DFT results

Compound, Symmetry, Method, Result
MgCdTe2, Pmc21, r²SCAN+rVV10, percent change in lattice parameter a per 1% change in volume 0.34; per cent change in b-axis length for a unit-cell volume change of 1 per cent 0.35; axial strain εc (%) at a volume strain of 1% 0.31
Zr3GeO8, I-42m, r²SCAN, percent change in lattice parameter a per 1% change in volume 0.28; axial strain εc (%) at a volume strain of 1% 0.45